First-principles data

At the r²SCAN level, Ta self-diffusion along the Σ7 (321)[-111] symmetric tilt grain boundary in bcc Ta (remark: this method missed its lab check; metastable, as the host can rebuild around the defect) shows a formation energy of the Ta self-interstitial of 1.55 eV.